gas-phase dissociation Co(NMe2)2 → Co(NMe2) + NMe2 / ωB97M-V//ωB97X-D3(BJ) (remark: not checked against measurements; a ground state's spin is unsure; spin-contaminated) / bond dissociation energy at 0 K: 2.86 eV
reaction HCl* → Cl* + H* on Si-terminated tetragonal MoSi2(112) precovered with 8.1 Cl per nm², periodic surface cell of 1.24 square nanometres / RPBE//rev-vdW-DF2 (remark: the layer has a lower arrangement that the search missed; the surface itself rearranges; counts from the reactant's rearranged layer; the top may be too high, as its layer is in a higher form than the reactant's; may include a further rebuilding of the surface) / transition-state level on the energy profile, with the gas-phase reactant as zero: 1.69 eV / ΔEa,app (covered − clean), with gas-phase reference states: 1.40 eV
a 3-atom W cluster on β-Si3N4(0001) with 6.0 Si-H and 6.0 NH per nm², lowest form found, including any reaction with the surface / rev-vdW-DF2 (remark: the same calculation in r2SCAN+rVV10 missed its lab check; it reacts with the surface, and a lower structure may well be missing) / average adatom–adatom binding energy per atom of the cluster, isolated-adatom reference (positive = attractive): 2.28 eV / energy per atom above the bulk-metal reference: 3.19 eV / binding energy per atom relative to free atoms (positive = bound): 5.54 eV
melt-quenched amorphous InGaZnO₄ (quench rate 270 K/ps), O atom (bonded to 1 In, 1 Ga and 1 Zn; 2.74 Å from the defect) at an O vacancy holding one H (charge +1; as H on metal; the missing O was bonded to 2 In and 2 Zn; nearest metals In at 1.9 Å, In at 2.4 Å, Zn at 2.8 Å, Zn at 2.8 Å and Zn at 3.0 Å) / LAK on r2SCAN geometries (remark: such values missed their lab check; a learned potential made the glass) / ¹⁷O NMR quadrupolar coupling parameter C_Q: 5.61 MHz
gaseous SiH2(CH2SiMe3), name: dihydrido(trimethylsilylmethyl)silicon / ωB97M-V//ωB97X-D3(BJ) (remark: not checked against measurements) / adiabatic IP (cation undergoes rearrangement): 5.98 eV
alpha-BeO, Ta-on-Be substitution (TaBe) / DD-RSH-CAM (remark: not converged with the cell's size; spin-orbit coupling matters here, and is left out; less sure for a partly filled d or f shell; the host's gap may be too wide) / (3−/−) defect level above the top of the valence band: 9.49 eV / (3−/−) defect level below the bottom of the conduction band: 2.19 eV / (4−/3−) defect level above the top of the valence band: 10.40 eV / (4−/3−) defect level below the bottom of the conduction band: 1.27 eV
formation of the H₂O⁺/TiCl₄⁻ ion pair in electron collisions with free TiCl₄(OH₂) molecules / r2SCAN-D4//ωB97X-D3(BJ) (remark: not checked against measurements) / minimum energy thermochemically required for the reaction at 0 K: 10.24 eV
otherwise H-saturated Si(110), reaction I* + H* → HI(g) (recombinative desorption) at two bonded surface atoms (Ge-I and Ge-H), 1.25 nm² simulation cell / r2SCAN+rVV10 / d(I–H) at the TS (bond formed): 1.66 Å / d(Ge–H) at the TS (bond cleaved): 2.61 Å / d(Ge–I) at the TS (bond cleaved): 2.96 Å / lower bound on the imaginary frequency of the transition state: 78 1/cm
Cl on O's site in amorphous In-Ga oxide (In:Ga = 1:1), at an O site originally bonded to Ga at 1.84 Å, Ga at 1.84 Å, In at 2.18 Å, Fermi level at the conduction band minimum, against ½Cl2 and ½O2 / r2SCAN (remark: a learned potential made the glass; not checked against measurements; one site in one model; the ion has left its site, so it's more like an interstitial near a neutral vacancy) / E_f (q = -1): 3.57 eV
reaction Ru(EtCp)(dmpd)* → Ru(cyclo[C(CH2CH2)CHCHCHCH])(dmpd)* + H* on Ru(10-11), dmpd: 2,4-dimethylpentadienyl / rev-vdW-DF2 (remark: this method puts whole depositions too far uphill) / reaction energy for separately adsorbed reactants and products: -3.53 eV
amorphous InGaZnO_x (In/Ga/Zn molar ratio 5/1/3), O atom (bonded to 2 In and 2 Zn; 3.35 Å from the defect) at an O vacancy holding one H (charge +1; as H on metal; the missing O was bonded to 2 In and 1 Zn; nearest metals In at 2.1 Å, In at 2.1 Å, Zn at 2.2 Å, In at 3.2 Å and Zn at 3.2 Å) / LAK on r2SCAN geometries (remark: such values missed their lab check; a learned potential made the glass) / ¹⁷O NMR quadrupolar coupling parameter C_Q: 2.13 MHz
gas-phase reaction Ba(iPr-amd)2 → Ba(iPr-amd) + iPr-amd, iPr-amd: N,N'-diisopropylacetamidinato / ωB97M(2)//PBE0-D3(BJ) (remark: not checked against measurements) / BDE at 298 K: 388.3 kJ mol⁻¹
SiO₂/Si(001) (model 2), Si atom (bonded to 4 O at 1.58 to 1.80 Å; 0.0 Å from the defect's centre; 1.5 Å into the amorphous SiO2 from the interface) at a Si dangling bond (backed by three O) (charge +1; 1.5 Å into the amorphous SiO2 from the interface) in a stack / r2SCAN ΔSCF on HSE06 geometries (remark: atoms' shifts narrowly missed their lab check; one small model of the interface; the frozen core made Si's shifts 12% too large in test molecules) / Si 2p core-level shift relative to the same atom in the defect-free structure: 1.73 eV
LiNbO3-type LiTaO₃, W-on-Li substitution (WLi) / HSE06 (remark: spin-orbit coupling matters here, and is left out; less sure for a partly filled d or f shell; an unsure finite-size correction; the host's gap is unsure) / (4+/5+) defect level above the top of the valence band: 3.23 eV / (4+/5+) defect level below the bottom of the conduction band: 2.26 eV
one H atom captured in an O vacancy in a-InGaZnO_x (In:Ga:Zn = 1:4:1), H attached to Ga at a distance of 1.57 Å, q = -1, no O closer to H than the one at 2.52 Å / r2SCAN (remark: a learned potential made the glass; this method's wavenumbers just missed their lab check) / highest harmonic vibrational frequency of H: 1878 1/cm / Bader charge of H: -0.43 e
Ge(100)-(2×1), with one OH and one H on each dimer, and every OH on the same side of the row, reaction O-H* + SiH3(NiPr2) → O-SiH3* + HNiPr2 (first ligand exchange), 1.28 nm² cell / rev-vdW-DF2//r2SCAN+rVV10 (remark: r2SCAN+rVV10 missed its lab check on barriers; a higher saddle may lie on the way; the by-product is still bonded) / energy barrier of the reverse surface reaction, from adsorbed products: 0.25 eV